We ran DFT-r2SCAN on HfO2 [Pca21] (polar orthorhombic structure, axes b < c < a, in tension along [010], other stresses relaxed) (remark: this method missed its lab check) and found that its ideal tensile strength (first peak of the true stress) is 42.8 GPa and its ratio of the ideal strength to the Young's modulus is 0.124. We ran RPBE on an ordered alloy with Li on 1 of 16 Mo sites in Mo (molybdenum) [Im-3m] (neutral Mo15Li supercell, space group Pm-3m, uniaxial tension along [100], transverse stresses relaxed) (remark: not checked against measurements; earlier instabilities weren't tested) and found that its ideal tensile strength (first peak of the true stress) is 23.7 GPa, its engineering tensile strain at the peak stress is 13.3 % and its change in the ideal tensile strength from the pure host's is -13.5 %. We ran DFT-r2SCAN on cubic RhSi (rhodium silicide) [P213] (B20 structure, loaded in tension along [100] under uniaxial stress) (remark: this method missed its lab check) and found that its ideal tensile strength (first peak of the true stress) is 7.69 GPa and its ratio of the ideal strength to the Young's modulus is 0.033. When an ordered alloy with Mn on 1 of 8 Ga sites in GaAs (gallium arsenide) [F-43m] (Ga7MnAs8 (F-43m), uncharged cell, stretched in the [111] direction with all other strains free to relax) is calculated with DFT-PBEsol (remark: not checked against measurements; earlier instabilities weren't tested), the ideal tensile strength (first peak of the true stress) is 12.7 GPa, the engineering tensile strain at the peak stress is 17.5 % and the change in the ideal tensile strength from the pure host's is -1.0 %. We ran HSE06 on r2SCAN geometries on hexagonal ZnO (zinc oxide) [P63mc] (wurtzite-type, uniaxial tensile stress ∥ [2-1-10] added to a fixed isotropic tension of 2 GPa, cell otherwise relaxed, stress and strain taken from the prestressed state) (remark: not checked against measurements) and found that its ideal tensile strength (estimated at r2SCAN's peak strain) is 19.9 GPa. When cubic ZnS (zinc sulfide) [F-43m] (tensile loading in the [110] direction, uniaxial stress state) is calculated with DFT-r2SCAN (remark: this method missed its lab check), the ideal tensile strength (first peak of the true stress) is 11.9 GPa and the ratio of the ideal strength to the Young's modulus is 0.120. When the Σ19 (331)[1-10] symmetric tilt grain boundary in fcc Ir (pulled along its normal at 0 K with the lateral lattice held, 28-site bicrystal 2.7 Å across at its narrowest with boundaries 13 Å apart, 450 eV cutoff) is calculated with RPBE (remark: not checked against measurements; usually a few % past an instability), the ideal tensile strength (the highest normal stress) is 30.3 GPa. When Ni3Si [Pm-3m] (L12 structure, in tension along [110], other stresses relaxed) is calculated with DFT-PBEsol (remark: the same calculation in r2SCAN missed its lab check; in r2SCAN an instability sets in before the peak), the ideal tensile strength (first peak of the true stress) is 15.4 GPa. We ran DFT-PBEsol on trigonal Si3N4 (silicon nitride) [P31c] (α-Si3N4-type, uniaxial tension along [10-10], other stresses relaxed) (remark: the same calculation in r2SCAN missed its lab check) and found that its ideal tensile strength (first peak of the true stress) is 52.6 GPa. When an ordered alloy with Ni on 1 of 16 W sites in W (tungsten) [Im-3m] (neutral W15Ni supercell, space group Pm-3m, uniaxial tension along [100], transverse stresses relaxed) is calculated with DFT-r2SCAN (remark: not checked against measurements; earlier instabilities weren't tested), the ideal tensile strength (first peak of the true stress) is 26.2 GPa, the engineering tensile strain at the peak stress is 13.5 % and the change in the ideal tensile strength from the pure host's is -18.8 %. When hexagonal VSi2 (vanadium disilicide) [P6222] (C40, tension ∥ [0001], all other σ_ij = 0) is calculated with DFT-PBEsol (remark: the same calculation in r2SCAN missed its lab check), the ideal tensile strength (first peak of the true stress) is 37.8 GPa. We ran HSE06 on r2SCAN geometries on KTaO3 [Pm-3m] (cubic perovskite structure, in tension along [111], other stresses relaxed) (remark: the same calculation in r2SCAN missed its lab check; in r2SCAN an instability sets in before the peak) and found that its ideal tensile strength (estimated at r2SCAN's peak strain) is 84.2 GPa.